DFT (r2SCAN) gives Sc2Co3Ga (space group R-3m) (pressure: 10 GPa) a lowest optical phonon at the zone centre (negative if imaginary) of 112.4 cm⁻¹.

DFT (PBEsol) predicts that WTiSiN (space group Pmm2) has a formation energy of -0.56 eV per atom.

DFT (r2SCAN) gives BaMgPO4F (space group C2/c) (remark: without LO-TO splitting) a highest zone-center phonon of 1027 cm⁻¹.

hybrid DFT (HSE06) predicts that Pt4GeSi (space group P4/mmm) has a volume of 15.9 Å³ per atom.

hybrid DFT (HSE06) gives Al5N2P3 (space group R3m) (-1.6% uniaxial deformation along [11-20]) a calculated smallest direct gap of 0.428 eV, an energy relative to the unstrained cell of 1.983 meV/atom and a uniaxial stress, positive in tension of -2.522 GPa.

DFT (r2SCAN) gives Ti3Ga5 (space group Pmmm) a density of states within about 0.2 eV of the Fermi level of 0.465 states/eV per atom.

DFT (PBEsol) predicts that D022 NbPd3 (space group I4/mmm) (applied [110]–[001] shear of +1.8%) has a density of states within about 0.2 eV of the Fermi level of 0.467 states/eV per atom, a mean Fermi velocity of 4.573 10⁵ m/s, an energy relative to the unstrained cell of 1.852 meV/atom and a shear stress of 2.207 GPa.

DFT (LDA) gives Ba3Lu4O9 (space group R32) a hole mass (harmonic mean over directions) of 0.938 m_e.